Simulation summary

Task: estimate the r2SCAN result for nitrogen at the coherent interface between Ir(111) and Ru(0001) (most stable site, one solute atom per 0.77 nm², matched at 1:1 surface cells, rotated by 0°, Ru strained by 0.5% and 0.5%) (remark: an idealized interface, with no sites tried inside the Ru).
Answer: shortest N–Ir interatomic distance involving the solute 1.86 angstrom, shortest N–Ru interatomic distance involving the solute 1.88 angstrom, Bader charge on the N solute atom -0.96 e and site volume of the N solute from Voronoi tessellation 9.7 Å3